First-principles data

| Compound | Symmetry | Case | Functional | Remark | Result |
|---|---|---|---|---|---|
| gas-phase oxidative addition MoCp2 + GeH4 → MoH(GeH3)Cp2 | - | - | r2SCAN-D4//ωB97X-D3(BJ) | the same calculation in ωB97M-V missed its lab check on activation energies | activation enthalpy at 298 K (from separated reactants, triplet path) 30.5 kJ/mol |
| low-density a-InGaZnO4 (ρ = 4.75 g/cm³) | - | O atom (neighbours Zn at 1.89 Å (which has 4 O), In at 2.07 Å (5 O), In at 2.23 Å (5 O)), defect-free, melt-quenched sample 6, broadened by 1 eV, energy scale aligned to the experimental peak of ZnO | r2SCAN with a full core hole | such values missed their lab check; a learned potential made the glass | onset of the O K-edge absorption (where the cross-section reaches 0.25 Mb) 530.94 eV; centroid of the O K-edge absorption (over 528 to 548 eV) 538.14 eV; peak energy of the O K-edge absorption (1st of 4 peaks) 532.4 eV; peak energy of the O K-edge absorption (2nd of 4 peaks) 534.2 eV; peak energy of the O K-edge absorption (3rd of 4 peaks) 537.9 eV; peak energy of the O K-edge absorption (4th of 4 peaks) 545.2 eV |
| theta-aluminum oxide | - | Si_Al–Mg_Al center, global-minimum configuration found for each charge state | HSEsol | not checked against measurements | transition level above valence band (+1/0) 0.10 eV; pressure coefficient of the transition level's height above the valence band (+1/0) -6 meV/GPa; pressure coefficient of the transition level's depth below the conduction band (+1/0) 51 meV/GPa |
| β-Si3N4(0001) (6.0 NH2/nm², 6.0 NH/nm²) | - | N atom (in C12H30HfN3; bonded to 2 C and Hf; accepting an H bond from N; one of 3 alike) of the adsorbed product of the step N-H* + Hf(NEt2)4 → N-Hf(NEt2)3* + HNEt2, areal coverage of 0.67 per square nanometer | r2SCAN ΔSCF on r2SCAN+rVV10 geometries | not checked against measurements; the product may have lower forms | initial-state part of the N 1s shift (relative to N bonded to 2 C and Hf in gaseous Hf(NEt2)4) -0.54 eV |
| [Hf(C6H5O)(OH)5]2− in water | - | octahedral, singlet, ligand bound by 1 phenolic O; ligand, in any protonation state: phenolate | B3LYP-D4/C-PCM with 12 explicit outer waters | - | mean bond length from Hf to the ligand's phenolic O 2.104 Å; mean bond length from Hf to hydroxide 2.118 Å; number of hydrogen bonds donated to the outer waters 3; number of hydrogen bonds accepted from the outer waters 11 |
| cubic C (carbon) | Fd-3m | H_i–Be_C center, 0 charge state, S = 1/2, symmetry close to Cs | PBEsol on HSE06 geometries | probably depends on the cell's size | net spin on all the Be atoms 0.06 electrons; net spin on all the C atoms 0.92 electrons; net spin on all the H atoms 0.02 electrons |
| reaction Ru(CH2CHCHCH2)(PhEt)* → Ru(CH2CHCHCH2)* + PhEt* on Ru(0001) precovered with 7.5 H per nm² | - | 1.59 nm² cell, PhEt: ethylbenzene | optB88-vdW//rev-vdW-DF2 | the same calculation in rev-vdW-DF2 missed its lab check on clean surfaces' barriers; a bond is so stretched that an adsorbate may be little more than its pieces | activation barrier from the adsorbed reactant 0.03 eV |
| the reaction MoF6* + B* → MoF5* + BF* on Mo(110) precovered with 23.2 B per nm² | - | 1.12 nm² cell | harmonic transition-state theory on RPBE//rev-vdW-DF2 | the path's real top is probably higher; only an estimate, as no saddle converged | log10 of the forward rate constant in s⁻¹ (200 °C, per site at unit coverages) 13.0; log10 of the forward rate constant in s⁻¹ (300 °C, per site at unit coverages) 13.1; log10 of the forward rate constant in s⁻¹ (400 °C, per site at unit coverages) 13.1 |
| hexagonal Pd2Si (palladium silicide) | P-62m | vacancy-assisted Sc migration, Pd-site substitutional–vacancy pair, vacancy also on the Pd site | r2SCAN | this method missed its lab check | activation energy of diffusion at a fixed vacancy concentration 1.10 eV |
| initially bare GaN(10-10), after replacing 4.1 N per nm² by 3 F each | - | 0.99 nm² cell | r2SCAN+rVV10 | - | mean Bader charge before the modification (surface Ga bonded to 1 F of the added atoms) 1.67 e; mean Bader charge after the modification (surface Ga bonded to 1 F of the added atoms) 1.74 e; mean length of the intact back bonds to N before the modification (surface Ga bonded to 1 F of the added atoms) 1.941 Å; mean length of the intact back bonds to N after the modification (surface Ga bonded to 1 F of the added atoms) 1.904 Å |
| m-hafnia | - | La_Hf–C_O center, O site in a shell of 4 Hf, mean radius 2.20 Å, charge states -1 and -2 with net moments of 0 μB and 1 μB respectively, the -2 state being metastable | HISS | a lower electronic state was found; the host also self-traps holes; such values missed their lab check | emission width at 0 K (hole capture at charge -2) 0.45 eV |
| outward diffusion of N at the stepped Rh(211) surface | - | the most weakly bound atom of an adsorbed layer of 5.6 N atoms/nm² (4 per cell), with the others left on the surface, from its most stable site up to 2.15 Å deep to that on the surface | RPBE on rescaled rev-vdW-DF2 geometries | not checked against measurements | overall barrier (without zero-point energy) 0.21 eV |
| F-transfer step from adsorbed IrF3 to the Ir(100) surface, IrF3* → IrF2* + F* | - | - | RPBE//rev-vdW-DF2 | further bonds break past the saddle | activation barrier from the adsorbed reactant 0.35 eV |
| α-cristobalite SiO2(101) surface with 4.9 single silanol groups/nm² | - | reaction O-Al(OiPr)2* + H2O → O-Al(OH)(OiPr)* + iPrOH (co-reactant's ligand exchange; following O-H* + Al(OiPr)3 → O-Al(OiPr)2* + iPrOH; the grafted Al is bonded to one O and one OH of the surface), periodic cell with a 1.63 nm² cross section | rev-vdW-DF2//r2SCAN+rVV10 | r2SCAN+rVV10 missed its lab check on barriers; the path ends above the lowest product, and the step's own rise may be far lower | overall barrier (largest rise from any state to a later one, desorption included) 2.11 eV |
| wurtzite aluminum nitride | - | Mo_Al defect, charge -1, spin 2, about C1 symmetry, nucleus: Al with 4 N at 1.82 to 1.90 Å, 3.19 Å from the atom with the most spin | DD-PBE0 on HSE06 geometries | the isotropic part lacks core polarization | isotropic ²⁷Al hyperfine coupling a 7.08 MHz; axial ²⁷Al hyperfine coupling b (A∥ = a + 2b) -0.49 MHz |
| h-BN | P63/mmc | B on N's site next to Be on B's site, at the measured lattice, charge +3, atom: Be with 3 N at 1.73 to 1.78 Å and 1 B at 2.00 Å, part of the defect | HSE06 ΔSCF on r2SCAN geometries | such values missed their lab check, which had only other elements | core-level Be 1s binding-energy shift (relative to Be on B's site at charge -1) 8.17 eV |